DFT results

## Ta substituting for Al at the Σ3 (111)[1-10] symmetric tilt grain boundary in CsCl-type RuAl, one solute atom per 0.62 nm²
RPBE results
remark: not checked against measurements
min E_seg vs. substitutional solute in bulk RuAl (E_seg < 0: segregation favored): 0.55 eV